Computed values

With r²SCAN on HSE06 geometries, we obtain for the vacancy–W complex (V_{In}–W_{In}) in cubic indium oxide (charge +1, spin 1/2, on the In site with 6 O at a mean 2.18 Å and the In site with 6 O at a mean 2.19 Å, about C1 symmetry, nucleus: O with 4 In at 2.16 to 2.22 Å, 2.66 Å from the atom with the most spin) (remark: this charge is never the stable one) a Voronoi spin population of the atom of 0.076 electrons.

Calculations on the ligand transfer Cl* + HCOOH → HCOO* + HCl, which hands HCOO to a top Ga atom (originally bonded to 3 N and 2 Cl) on GaN(0001) with 75 % Cl coverage relative to top-layer Ga (simulation cell with a 1.05 nm² cross-section parallel to the surface) with rev-vdW-DF2//r²SCAN+rVV10 (remark: r2SCAN+rVV10 missed its lab check on barriers; a higher saddle may lie on the way; the polar slab has an unscreened field) yield a forward activation barrier starting from the adsorbed reactant of 1.16 eV and an energy of the TS referenced to the separated reactants of 0.71 eV.

With PBEsol ΔSCF on HSE06 geometries, we obtain for a Si atom (bonded to 1 S at 2.13 Å and 3 Si at 2.31 to 2.34 Å; bonded to the added S; 1.3 Å into the Si from the interface) at a Si dangling bond (backed by three Si, a model of the Pb1 centre) with added SH (charge 0; 0.4 Å into the Si from the interface) in a stack of Si4O5N2/Si(001) (remark: atoms' shifts narrowly missed their lab check; one small model of the interface; the frozen core made Si's shifts 12% too large in test molecules) a Si 2p chemical shift relative to the same atom in the absence of the defect of 0.29 eV, a ΔEB^initial(Si 2p) vs. the same atom without the defect of 0.39 eV and a final-state contribution to the Si 2p core-level shift relative to the same atom without the defect of -0.10 eV.

With HISS, we obtain for a defect pair of interstitial H and vanadium substituting for Si in 4H-silicon carbide (at the k site of Si, total magnetic moment 1 μ_B for q = +1 and 2 μ_B for q = 0) (remark: this method missed its lab check) a (+1/0) CTL above the VBM of 1.27 eV and a (+1/0) CTL below the CBM of 2.42 eV.

With DFT-r2SCAN, we obtain for a Ga atom (bonded to 4 O; 3.26 Å from the defect) at an O vacancy holding one H (charge -1; as H on metal; the missing O was bonded to 1 In and 2 Ga; nearest metals In at 1.8 Å, Ga at 2.0 Å, Ga at 2.2 Å, Ga at 3.3 Å and Ga at 3.5 Å) in amorphous indium-gallium oxide (1:5 In:Ga) (remark: such values missed their lab check; a learned potential made the glass; metals trap two of the electrons, and in HSE06 such forms are almost never as stable as charge +1) a ⁷¹Ga C_Q of -19.7 MHz and a quadrupolar asymmetry of 0.64.

Calculations on an In atom (bonded to 5 O; to 6 O without the defect; 2.35 Å from the defect) at an O vacancy (charge +2; the missing O was bonded to 3 In and 1 Zn; nearest metals In at 2.3 Å, In at 2.4 Å, In at 2.7 Å, Zn at 2.8 Å and Zn at 3.2 Å) in amorphous In-Zn oxide (In:Zn = 1:5) with HSE06 on r²SCAN geometries (remark: such values missed their lab check, which had only other elements; a learned potential made the glass) yield a ¹¹⁵In quadrupolar coupling constant C_Q of -251 MHz.

With HSE06 on r²SCAN geometries, we obtain for a Ga atom (bonded to 5 O at 1.92 to 1.98 Å) in amorphous indium-gallium oxide (2:1 In:Ga) (quenched sample no. 8, free of defects) (remark: such values missed their lab check; a learned potential made the glass) a ⁷¹Ga C_Q of 20.9 MHz.

With r²SCAN+rVV10, we obtain for a gain peak (mostly the antisymmetric C-H stretch of CH3 bonded to Si) in the infrared difference spectrum (after less before, reacting groups only, field normal to the surface, 20 cm-1 line width) of the step SiMe3Cl → SiMe3* + Cl* on clean monoclinic HfO2(-111) surface (cell covering 1.3 square nanometres) (remark: such values missed their lab check in r2SCAN+rVV10; the product may have lower forms) a harmonic frequency of 3080 1/cm.

With DFT-r2SCAN, we obtain for the H–F complex (H_{i}–F_{O}) in corundum (alumina) (net spin moment: 1 μB for charge +1, 0 μB for charge 0) (remark: one charge is never the lowest (negative U); one vibration describes it poorly; from an extrapolated curve; such barriers missed their lab check, and real ones can be far lower) a classical h⁺ capture barrier (CCD curve crossing, q_initial = 0) of 0.02 eV.

With DFT-PBEsol, we obtain for HfB2 [P6/mmm] (AlB2-type structure, in tension along [10-10], other stresses relaxed) (remark: not checked against measurements) an engineering tensile strain at peak stress of 12.5 %.

Calculations on Al(CH3CH(CH2)CH3)2(Me-amd) on Al/Ir-terminated IrAl(110) (Me-amd: N,N'-dimethylacetamidinate) with optB88-vdW//rev-vdW-DF2 (remark: the same calculation in rev-vdW-DF2 missed its lab check on binding energies) yield an adsorption Gibbs free energy ΔG_ads(T, p) at T = 400 °C and p = 10 Pa, harmonic approximation of 0.02 eV.

Calculations on the band of the symmetric C-H stretch of CH3 bonded to C (2 modes per cell) at the reacting site before the step O-SiH2(NEt2)* + H2O → O-SiH2(OH)* + HNEt2 (earlier: SiH2(NEt2)2 binds at O-H and loses NEt2 as HNEt2) on a-InGaZnO4 terminated by OH at an areal density of 6.9 nm⁻² (cell covering 1.2 square nanometres) with DFT-PBEsol (remark: such values missed their lab check in r2SCAN+rVV10; one small patch, and a learned potential made the glass) yield an ω_harm (intensity-weighted mean) of 2951 1/cm.

Calculations on an ordered monolayer of the thiol C4H10S (R-SH → RS* + H*, R = butyl, H* on a surface anion) on clean AlN(10-10) surface with optB88-vdW on rev-vdW-DF2 geometries (remark: this kind of calculation missed its lab check) yield a grafting density giving the lowest per-molecule energy (of 2.59, 3.24 and 4.32) of 3.24 molecules/nm².

Calculations on gaseous SO2Br2 (name: dibromodioxosulfur) with binary-encounter-Bethe (BEB) theory on G0W0 levels//ωB97X-D3(BJ) (remark: not checked against measurements) yield a total EI cross section (100 eV) of 12.9 Å², a total EI cross section (200 eV) of 10.3 Å², a total EI cross section (500 eV) of 6.09 Å² and a total EI cross section (1000 eV) of 3.70 Å².

With DFT-HSE06, we obtain for interstitial O near the interface of HfO2 on GaN(0001) (0.3 Å into the GaN from interface 1, the Ga face, (0001), of GaN against HfO2, bonded to 1 Ga + 1 N at charge 0, bonded to 1 Ga + 2 Hf at charge -2) (remark: one site in one model; a metastable level; the defect moves or rebonds away from this site; its depth differs with its charge; this method missed its lab check) a thermodynamic transition level ε(-1/-2) relative to the valence band maximum of amorphous HfO2 of 1.58 eV and a conduction band minimum of amorphous HfO2 minus the (-1/-2) charge transition level of 3.97 eV.

With PBEsol ΔSCF on r²SCAN+rVV10 geometries, we obtain for an O atom (in a molecule with no bond to the surface; bonded to H and Si; accepting 2 H bonds from O, donating an H bond to O) of intact adsorbed SiMe3(OH) on hydroxylated α-cristobalite SiO2(101) (single silanols, 4.9 OH/nm²) (coverage 0.61 × 10¹⁴ cm⁻²) (remark: its lab check passed, but had no case like this) an O 1s BE (vs. E_vac of the adsorbate-free surface, one-point calibration to experiment) of 538.06 eV and an EB(O 1s) − EB(substrate O 1s) of 0.12 eV.

Calculations on C substituting for Si near the interface of SiO2 on Si3N4 (d = 1.8 Å from interface 2 into a-SiO2, first shell 1 N / 3 O) with DFT-r2SCAN (remark: one site in one model; shallow levels aren't counted; includes a wider rearrangement of the stack; its depth differs with its charge) yield a stable charge state q at EF = EV (amorphous Si3N4) of 0.00 e and a stable defect charge for the Fermi level at the bottom of the conduction band of amorphous Si3N4 of -2 e.

With r²SCAN+rVV10, we obtain for O-deficient, C-doped monoclinic HfO2 (P21/c), 1.56% of anion sites holding C and 1.56% of O sites empty for charge neutrality (fully relaxed Hf32CO62 supercell) a Born effective charge Z* of Hf (average) of 5.10 e, a Born effective charge Z* of O (average) of -2.58 e and a Born effective charge Z* of C (average) of -3.32 e.

Calculations on a C atom (bonded to O and W, and to N of the surface; one of 3 alike) of intact adsorbed W(CO)6 on beta-Si3N4 (0001) (clean surface) (coverage 0.67 × 10¹⁴ cm⁻²) with r²SCAN on r²SCAN+rVV10 geometries (remark: the surface is metastable, as it has a lower form) yield a Bader atomic charge q(C) in the electronic ground state of 0.75 e.

Calculations on an O atom (bonded to 3 Ga; 3.66 Å from the defect) at interstitial H (charge +1; as a hydroxyl; nearest metals Ga at 2.4 Å, Zn at 2.5 Å, Ga at 3.1 Å, Ga at 3.2 Å and Ga at 3.3 Å) in a-In–Ga–Zn–O with cation ratio In:Ga:Zn = 1:4:1 with DFT-r2SCAN (remark: not checked against measurements; a learned potential made the glass; includes a lasting rearrangement of the glass; without the cell's charged background, about 0.2 eV higher per unit of positive charge; with the core hole its sign may differ) yield a ΔEB(O 1s, initial state) with respect to the pristine-film O average of 0.08 eV and an initial-state O 1s core-level binding energy shift relative to the same atom in the defect-free structure of 0.09 eV.

Calculations on the ligand transfer F* + BBr3 → Br* + BFBr2, which hands Br to a top In atom (originally bonded to 6 F) on InF3(01-12) (1.17 nm² cell) with r²SCAN+rVV10 (remark: not checked against measurements) yield an adsorption energy E_ads prior to reaction, with negative values for exothermic adsorption of -1.62 eV, an energy of the separated products relative to the separated reactants of -1.19 eV and a reaction energy from the separated reactants to the adsorbed products, before desorption of -1.28 eV.

With rev-vdW-DF2, we obtain for the reaction Al(CH3CH(CH2)CH3)2(dmap)* → Al(CH3CH(CH2)CH3)2* + dmap* on Al-terminated Ni2Al3(10-11) (dmap: 1-dimethylamino-2-propoxide) (remark: this method puts whole depositions too far uphill) a reaction energy with each species adsorbed separately of -0.29 eV.

With rev-vdW-DF2, we obtain for the reaction CH2NH* → CHNH* + H* on Al/Cu-terminated η2-CuAl(001) (axes b < c < a) (remark: not checked against measurements) a reaction energy with each species adsorbed separately of 0.48 eV.

Calculations on the recoil ejection of F from the surface of fluorinated monoclinic ZrO2(-111) at a coverage of 18.0 F nm⁻² (one trajectory with 8.146 eV imparted along the outward normal to F lying 0.86 Å below the uppermost atom and held to the surface by 2 F-Zr bonds, 1.33 nm² surface cell at 0 K) with r²SCAN molecular dynamics yield an outward z-displacement of F at time 65.6 fs of 3.51 Å.